First-principles data

In the lab, Ca12Al14O33 (I-43d) shows a band gap of 7.0 eV (stoichiometric insulating C12A7, approximate). HSE06 predicts that C12A7 [I4̄] has a computed smallest valence-to-conduction band separation at the same k-point of 3.23 eV.